Simulation summary

[HSE06] diamond cubic Si, complex formed by fluorine at an interstitial site and carbon at an interstitial site, charge 0, spin 1/2, about Cs symmetry, nucleus: Si with 4 Si at 2.32 to 2.36 Å, 3.29 Å from the atom with the most spin, mean of 2 alike (remark: sensitive to the k-mesh; the isotropic part lacks core polarization): principal ²⁹Si hyperfine value (smallest in size) = -25.3 MHz, principal ²⁹Si hyperfine value (middle in size) = -26.0 MHz, principal ²⁹Si hyperfine value (largest in size) = -39.0 MHz